* cyclo[CCHCHCHCH] adsorbed on Rh(100): rev-vdW-DF2 smallest bond length between C of the adsorbate and Rh of the surface 1.94 angstrom, largest C-C bond length inside the adsorbate 1.47 angstrom, d$_{max}$(C-H) within the adsorbate 1.10 angstrom